monoclinic ZrO2 (P21/c), Ge on Zr's site, in its lowest form at each charge / DD-r²SCAN (remark: the supercell may bias an open shell's anisotropy; not checked against measurements) / ∂E^f/∂ε$_{biax}$, (001) plane, tensile ε > 0, q = +1, E$_F$ = VBM: 197 meV/% / formation energy change per unit tensile strain under [100] uniaxial stress, q = +1, E$_F$ at the valence band maximum: 74 meV/%
amorphous In-Zn mixed oxide with a molar In-to-Zn ratio of 1:5, O atom (bonded to 4 Zn; 3.21 Å from the defect) (the higher in shift of 2 such) at an O vacancy (charge 0; the missing O was bonded to 4 Zn; nearest metals Zn at 1.7 Å, Zn at 1.9 Å, Zn at 2.1 Å, Zn at 2.8 Å and Zn at 2.9 Å) / r2SCAN (remark: not checked against measurements; a learned potential made the glass; it may ionize in a larger cell; with the core hole its sign may differ) / O 1s binding energy shift without final-state effects, relative to the O average in the defect-free film: 0.04 eV / O 1s binding energy shift without final-state effects, relative to the same atom in the absence of the defect: -0.05 eV
amorphous Ga-Zn mixed oxide with a molar Ga-to-Zn ratio of 1:5, O atom (bonded to 4 Zn; 3.55 Å from the defect) at interstitial H (charge -1; as a hydroxyl; nearest metals Zn at 2.5 Å, Zn at 2.6 Å, Zn at 2.7 Å, Zn at 3.0 Å and Zn at 3.0 Å) / LAK on r²SCAN geometries (remark: such values missed their lab check; a learned potential made the glass; it may ionize in a larger cell; metals trap two of the electrons, and in HSE06 such forms are almost never as stable as charge +1) / oxygen-17 quadrupolar coupling C_Q: 2.58 MHz
bare W(110), N atom (bonded to 2 C, and to W of the surface) of intact adsorbed pyridine, coverage 0.88 per nm² / PBEsol ΔSCF on r²SCAN+rVV10 geometries (remark: its lab check passed, but had no case like this) / binding energy E$_b$ of the nitrogen 1s level with respect to the Fermi energy after calibration to one experimental line: 398.19 eV
4H-silicon carbide, P at the Si position neighboring a Si monovacancy, polytype 4H, total charge Q = 0, local symmetry Cs / r2SCAN (remark: the ground state's spin is unsure) / mean separation of the defect's phosphorus atom from 2 neighbouring carbon atoms: 1.789 Å / total magnetic moment (spin contribution): 3 μ_B
TiN(111), with a full layer of O in the places of the next N, and H on one O in three, carrying the product of O-H* + RuCp2 → O-Ru(C5H5)* + CpH, reaction Ru(C5H5)* + H2 → RuH* + CpH, 0.93 nm² cell / r²SCAN+rVV10 (remark: an unconfirmed saddle; its electronic state is in doubt; the saddle covers only an earlier part of the step) / lower bound on the imaginary frequency along the reaction coordinate at the transition state: 258 cm^-1
NH$_2$-covered SiO$_2$(101) in the α-cristobalite phase with an areal density of 4.9 NH$_2$/nm², reaction BuSH → SBu* + H* (by S-H scission, opening one of the surface's Si-O bonds; BuSH = butanethiol), lateral cell area: 1.63 nm² / r²SCAN+rVV10 (remark: not checked against measurements; the slab has a lower form; the surface is metastable, as it has a lower form) / reaction energy from the separated reactants to the adsorbed products: 1.14 eV
amorphous oxide with a metal composition of In:Ga:Zn = 5:1:3, O atom (bonded to 1 In, 1 Ga and 2 Zn; 3.79 Å from the defect) at interstitial H (charge -1; as a hydroxyl; nearest metals Ga at 2.4 Å, In at 2.4 Å, In at 2.7 Å, Ga at 2.9 Å and In at 2.9 Å) / r2SCAN (remark: not checked against measurements; a learned potential made the glass; the structure isn't a minimum in HSE06; metals trap two of the electrons, and in HSE06 such forms are almost never as stable as charge +1; includes a lasting rearrangement of the glass; without the cell's charged background, about 0.2 eV higher per unit of positive charge; with the core hole its sign may differ) / O 1s binding energy shift without final-state effects, relative to the O average in the defect-free film: 0.31 eV / O 1s binding energy shift without final-state effects, relative to the same atom in the absence of the defect: 0.04 eV
one sodium atom on an unsupported, defect-free monolayer of 1H-MoS$_2$ / HSE06+rVV10 on r²SCAN+rVV10 geometries (remark: the same calculation in r2SCAN+rVV10 missed its lab check) / adsorption energy at the most stable site, relative to the isolated atom (positive = bound): 1.46 eV / saddle-point energy for permeation relative to the free atom: 6.43 eV
NiAs-type PtSb, at the r2SCAN equilibrium geometry / r²SCAN + Boltzmann transport with a constant mean free path (remark: this method missed its lab check) / apparent carrier density 1/(e·abs(⟨R$_H$⟩)) at 295 K: 4.14 ×10²² cm⁻³ / ratio of Hall mobility to mean free path (in nm) at 295 K: 1.39 cm²/Vs
amorphous oxide with a metal composition of In:Ga:Zn = 10:1:1, O atom (bonded to 3 In and 1 Zn; to 2 In and 1 Zn without the defect; 3.26 Å from the defect) at an O vacancy holding two H (charge 0; as two H on metals; the missing O was bonded to 3 In and 1 Zn; nearest metals In at 2.1 Å, In at 2.2 Å, Zn at 2.3 Å, In at 3.1 Å and In at 3.2 Å) / r2SCAN (remark: not checked against measurements; a learned potential made the glass; with the core hole its sign may differ) / O 1s binding energy shift without final-state effects, relative to the O average in the defect-free film: -0.56 eV / O 1s binding energy shift without final-state effects, relative to the same atom in the absence of the defect: -0.04 eV
InAs(110) surface without adsorbates, reaction HfCl4 → HfCl3* + Cl* (dissociative adsorption), 1.57 nm² slab cell / RPBE//r²SCAN+rVV10 (remark: not checked against measurements) / adsorption energy prior to reaction, negative for binding: 0.13 eV / energy of the product relative to the separated reactants: 0.50 eV
wurtzite Al0.67Sc0.33N with Y on 8.33% of the cation sites, (0001) film at -3% biaxial strain, one quasi-random Al28Sc16Y4N48 cell, uniform polarization reversal through the layered hexagonal structure / LDA / switched charge density along c divided by two (P$_s$): 120.5 μC/cm2
AlHI$_2$(a) → AlHI(a) + I(a) on the Al-terminated (001) face of θ-CuAl$_2$ / rev-vdW-DF2 / breaking Al-I bond distance at the TS: 3.39 Å / imaginary frequency of the transition state (magnitude, rigid slab): 28 cm^-1 / total net Bader charge of the adsorbed species in the TS geometry: -1.32 e / ZPE correction to E$_a$,fwd: -0.01 eV
interstitial O in amorphous InGaZnO$_4$ (cooling rate of 270 × 10¹² K/s), site average / HSE06 (relaxed in HSE06) (remark: a learned potential made the glass; not checked against measurements, and a related check on crystals missed; the RPA puts such levels lower in energy) / (0/2-) thermodynamic transition level below the conduction band edge: 1.08 eV
polar o-Hf$_{0.5}$Zr$_{0.5}$O$_2$ with 12.5% of the cations replaced by Gd and 3.12% of the O sites left vacant as compensation, (001) film, in-plane biaxial strain +2%, a single quasi-random Hf$_{14}$Zr$_{14}$Gd$_4$O$_{62}$ configuration / PBEsol (remark: not checked against measurements) / lattice constant a: 5.362 Å / b lattice parameter: 5.182 Å / lattice constant c: 5.066 Å